First-principles data

Calculations on SbI3Cl6 in C2/m (temperature: 300, doping: 20) with r²SCAN yield a N$_v$*K* for electrons (n = 10²⁰ cm⁻³, T = 300 K) of 0.7, an n-type power factor anisotropy at 300 K (best-axis peak over worst-axis value at the same doping) of 13.6, a complexity factor N$_v$*K* at a hole doping level of 10²⁰ cm⁻³ and T = 300 K of 0.1 and a best-to-worst-axis S²σ ratio at 300 K, at the hole concentration that maximizes the best-axis S²σ of 13.1.
Calculations on LiPbRhZr in F$\bar{4}$3m, No. 216 (temperature: 300, doping: 20) with r²SCAN yield a N$_v$*K* for electrons (n = 10²⁰ cm⁻³, T = 300 K) of 3.5, an n-type power factor anisotropy at 300 K (best-axis peak over worst-axis value at the same doping) of 1.0, a complexity factor N$_v$*K* at a hole doping level of 10²⁰ cm⁻³ and T = 300 K of 12.6 and a best-to-worst-axis S²σ ratio at 300 K, at the hole concentration that maximizes the best-axis S²σ of 1.0.
Calculations on AsCl$_3$Sr$_3$ in Pm$\bar{3}$m, No. 221 (temperature: 300, doping: 20) with r²SCAN yield a N$_v$*K* for electrons (n = 10²⁰ cm⁻³, T = 300 K) of 3.8, an n-type power factor anisotropy at 300 K (best-axis peak over worst-axis value at the same doping) of 1.0, a complexity factor N$_v$*K* at a hole doping level of 10²⁰ cm⁻³ and T = 300 K of 1.7 and a best-to-worst-axis S²σ ratio at 300 K, at the hole concentration that maximizes the best-axis S²σ of 1.0.
With r²SCAN, we obtain for AlAs$_2$AuK$_2$ in P4$_2$/m, No. 84 (temperature: 300, doping: 20) a N$_v$*K* for electrons (n = 10²⁰ cm⁻³, T = 300 K) of 4.0, an n-type power factor anisotropy at 300 K (best-axis peak over worst-axis value at the same doping) of 1.1, a complexity factor N$_v$*K* at a hole doping level of 10²⁰ cm⁻³ and T = 300 K of 1.2 and a best-to-worst-axis S²σ ratio at 300 K, at the hole concentration that maximizes the best-axis S²σ of 4.3.